Simulation summary

r2SCAN run on SrLuCo4Ge4 (space group Cmmm) finished: volume = 16 Å³/atom
PBEsol run on Ga3NP2 (space group Pmm2) finished: volume = 17 Å³/atom
HSE06+BSE run on Mg2ZnS3 (space group Cc) finished: refractive index at 589 nm with excitons = 2.325
r2SCAN+rVV10 run on IrPdHf2 (space group Fm-3m) finished: density of states within about 0.2 eV of the Fermi level = 0.719 states/eV per atom, mean Fermi velocity = 5.018 10⁵ m/s